Computed values

When Sb3Te2 (space group C2/m, No. 12) is calculated with r2SCAN+D4, the cell volume per atom is 32.7 Å^3/atom.
We ran DD-RSH-CAM with spin-orbit coupling on anti-Ruddlesden–Popper Ca4Bi2O and found that its calculated DD-RSH-CAM direct–fundamental gap difference Eg,dir − Eg is 0.34 eV.
When HfTi2 (space group P6/mmm, No. 191) is calculated with DFT (r2SCAN), the theoretical density is 7.93 g/cm^3, the decomposition energy ΔEd (compound minus competing phases) is -17 meV per atom, the cohesive energy is 5.26 eV per atom and the Fermi-level density of states is 0.57 per eV per atom.
When Na2Ni3O5 (space group P-1) is calculated with r2SCAN+U, the O vacancy formation energy E_vac at the surface is 2.07 eV.
We ran the study of a defect (r2SCAN, against HSE06's band edges) on the oxygen vacancy in SrCaLaBiO6 (space group Pc, No. 7) and found that its formation energy of the defect with the Fermi level at mid-gap, under growth conditions that favour it is 1.50 eV.
When Ti5Ru (space group P4/mmm) is calculated with DFT (r2SCAN), the net spin moment is 0.00 μ_B/atom.
We ran DFT (r2SCAN) on a SrAl2As2O7(10-11) slab (space group R32, No. 155) and found that its E_surf is 0.76 J/m2.
We ran DFT (r2SCAN) on TiW2Re (space group Immm) and found that its calculated band gap Eg is 0.00 eV.
When a calcium ferrite-type SrIn2O4(001) slab is calculated with DFT (r2SCAN), the semilocal ionisation potential IP = E_vac − EV is 6.02 eV and the depth of the conduction band minimum below the vacuum level in semilocal DFT is 3.43 eV.
When a V3CP(130) slab (space group Cmcm, No. 63) is calculated with BEEF-vdW, on RPBE's structures, the H adsorption energy (BEEF-vdW) is -0.61 eV.
When beta-TaON (space group P21/c, No. 14) (gap: G0W0, wavelength: 589, thickness: 500) is calculated with r2SCAN with independent particles and G0W0's gap, where absorption reaches 1 per μm (remark: by direct transitions alone, 0.30 eV above the indirect gap), the photon energy at α = 1 × 10⁴ cm⁻¹ is 3.34 eV.
We ran r2SCAN+rVV10 on MgCd3(CO3)4 (space group R-3, No. 148) and found that its bulk modulus B0 is 113 GPa.
When substitutional phosphorus on the oxygen site in Al2CO (space group R-3m, No. 166) is calculated with a hydrogen-like model (on r2SCAN's band mass) (remark: a hydrogen-like estimate), the acceptor level above the VBM is 0.07 eV and the deepest defect transition level, from the nearer of the VBM and CBM is 0.07 eV.
We ran DFT (r2SCAN) on FeAlB (space group Cmcm) and found that its calculated band gap Eg is 0.00 eV.
When La2FeCrO6 (space group P21/c, No. 14) is calculated with r2SCAN+U, the theoretical density is 6.65 g/cm^3 and the decomposition energy ΔEd (compound minus competing phases) is 9 meV per atom.
We ran r2SCAN+rVV10 on cubic antiperovskite Sr3PbO and found that its bulk modulus B0 is 49 GPa.
When a 2H-VTe2(0001) slab is calculated with r2SCAN+rVV10, the E_surf is 0.18 J/m2.
When Li16Fe8B7CO32 (space group C2, No. 5) is calculated with hybrid DFT (HSE06) (remark: the magnetic order is undecided), the largest local moment is 3.79 μ_B, the magnetisation μ0M is 0.02 T and the ferromagnetic stabilization energy relative to the lowest competing magnetic order is -7 meV per magnetic atom.
We ran DFT (r2SCAN) on a V5Ge3(110) slab (space group I4/mcm, No. 140) and found that its work function φ is 4.75 eV.
When GeIrTe (space group Pbca, No. 61) is calculated with the study of doping limits (r2SCAN, against HSE06's band edges), the depth of the n-type pinning level below the bottom of the conduction band is -0.59 eV and the p-type pinning energy relative to the VBM is -0.22 eV.
When a hexagonal InGaO3(10-10) slab is calculated with band alignment in G0W0 (on r2SCAN's bands), the G0W0 ionization potential of the most stable surface is 7.84 eV and the electron affinity χ at the G_0W_0 level is 4.11 eV.
When Ca5P8 (space group C2/m, No. 12) is calculated with hybrid DFT (HSE06), the calculated band gap Eg is 1.89 eV.
When wurtzite-derived Zn3MoN4 is calculated with G0W0@r2SCAN, the offset of the lowest direct bandgap above the fundamental bandgap in one-shot GW before excitonic corrections is 0.23 eV.
When Dy3Fe2B2N3 (space group I4/mmm) (no spin) is calculated with DFT (r2SCAN), the formation energy per atom is -1.20 eV per atom.